Within DFT (r2SCAN), the R8 silicon (11-20) surface in R-3, no. 148 (7.0 Å film with H-terminated surfaces) is found to have a slab thickness between the outermost non-H nuclei of 6.785 Å and a d_min (non-H atoms only) of 2.310 Å.